Computed values

the gas-phase ion-pair formation e⁻ + TiF3(NMe2) → TiF3⁻ + NMe2⁺ + e⁻
functional: ωB97M-V//ωB97X-D3(BJ)
remark: not checked against measurements; a ground state's spin is unsure; the ion is taken intact, though it has a lower isomer
thermochemical reaction threshold ΔE(0 K): 10.77 eV

ruthenium monoaluminide (RuAl) in Pm-3m, no. 221, (210) surface plane, unreconstructed vicinal with (110) terraces, next-to-lowest-energy edge termination in PBEsol with chemical potentials halfway between their limits, least coordinated site 8-coordinate Ru, 0.5 Al missing per repeat compared with bulk and terraces
functional: RPBE on rescaled PBEsol geometries
remark: not checked against measurements
workfunction: 4.27 eV